Calculated properties

| compound | symmetry | case | functional | result | experiment |
|---|---|---|---|---|---|
| SnGeSb₂ | R3m | Se(Sb) defect (next to 1 Ge and 3 Sn), doped with 6.25% selenium | DFT (PBEsol) | unit-cell edge length a 4.846 Å; lattice constant c 18.35 Å; ⟨d_NN⟩ (dopant site, 4-fold coordination) 2.744 Å; volume change per atom -0.687 % | - |
| Pt₂S₂SeTe | Pm | - | PBE+D3(BJ) | unit-cell edge length a 4.946 Å; lattice parameter b 3.721 Å; lattice constant c 6.482 Å | - |
| quartz (silica) | P3₁21 | - | DFT (PBE) | unit-cell edge length a 5.022 Å; lattice constant c 5.511 Å; ρ_calc 2.486 g/cc; mean nearest-neighbour distance 1.625 Å; min. internuclear distance 1.625 Å | a = 4.913, c = 5.405 Å (low quartz (α quartz)), density 2.65 g/cm³ (β-quartz (low-temperature, trigonal), 298 K) |
| pre-perovskite lead titanate | - | Bi(Pb) defect, substituted fraction x = 1/8 | DFT (PBE) | unit-cell edge length a 12.60 Å; lattice constant c 3.818 Å; ⟨d_NN⟩ (dopant site, 5-fold coordination) 2.330 Å; volume change per atom -0.932 % | - |
| c-indium oxide | - | Zn(In) defect (site 2 of 2), substituted fraction x = 1/16 | DFT (PBE) | unit-cell edge length a 10.27 Å; ⟨d_NN⟩ (dopant site, 6-fold coordination) 2.151 Å; volume change per atom -0.968 % | - |
| ZnAl₆SiN₈ | Pm | - | DFT (PBE) | unit-cell edge length a 5.024 Å; lattice parameter b 6.296 Å; lattice constant c 5.386 Å | - |
| GeSi₂ | P1̄ | Bi(Ge) defect (next to 1 Ge and 3 Si), substituted fraction x = 1/8 | DFT (r2SCAN) | unit-cell edge length a 3.933 Å; lattice parameter b 6.813 Å; lattice constant c 10.36 Å; ⟨d_NN⟩ (dopant site, 4-fold coordination) 2.643 Å; volume change per atom 2.560 % | - |
| Sb₃GaSe₂Te₄ | - | 2D sheet | DFT (PBE) | unit-cell edge length a 4.184 Å; lattice parameter b 7.224 Å; separation of the outermost nuclei along the surface normal 6.930 Å | - |
| ScInN₂ | P4/mmm | - | DFT (PBE) | unit-cell edge length a 3.249 Å; lattice constant c 4.653 Å; ρ_calc 6.349 g/cc; mean nearest-neighbour distance 2.297 Å; min. internuclear distance 2.297 Å | - |
| MgZnO₂ | R3m | - | DFT (PBEsol) | unit-cell edge length a 3.232 Å; lattice constant c 15.69 Å; ρ_calc 4.270 g/cc; mean nearest-neighbour distance 1.969 Å; mean bond length at the Mg site for 4-fold coordination 1.968 Å | - |
| TiSn₃Se₈ | P3̄m1 | Bi(Sn) defect (site 2 of 2), substituted fraction x = 1/9 | PBE+D3(BJ) | unit-cell edge length a 3.778 Å; lattice constant c 23.69 Å; ⟨d_NN⟩ (dopant site, 6-fold coordination) 2.842 Å; volume change per atom 0.634 % | - |
| Na₂Mn₂PAs | P4mm | Sb(P) defect, substituted fraction x = 1/4 | DFT (PBEsol) | unit-cell edge length a 3.788 Å; lattice constant c 7.380 Å; ⟨d_NN⟩ (dopant site, 4-fold coordination) 2.575 Å; volume change per atom 4.777 % | - |
| GeSi3O8 | Cmmm | Ga substituting for Si (site 1 of 2), 1 in 6 | DFT (PBE) | unit-cell edge length a 6.148 Å; lattice parameter b 6.125 Å; lattice constant c 5.580 Å; ⟨d_NN⟩ (dopant site, 6-fold coordination) 1.948 Å; volume change per atom 3.637 % | - |
| Y₂Se₂HI | Pmm2 | S(Se) defect (10-fold site), substituted fraction x = 1/8 | DFT (PBEsol) | unit-cell edge length a 3.750 Å; lattice parameter b 3.852 Å; lattice constant c 9.578 Å; ⟨d_NN⟩ (dopant site, 10-fold coordination) 2.897 Å; volume change per atom -0.857 % | - |
| PtCu2Al6 | P-3m1 | - | DFT (PBEsol) | unit-cell edge length a 4.082 Å; lattice constant c 10.10 Å | - |
| HfTiO4 | C2/m | - | DFT (PBEsol) | unit-cell edge length a 10.75 Å; lattice parameter b 3.878 Å; lattice constant c 7.740 Å; ρ_calc 6.408 g/cc; mean nearest-neighbour distance 1.960 Å; β (conventional cell) 111.1 ° | HfTiO4 (Pbcn): density 7.21 g/cm³ |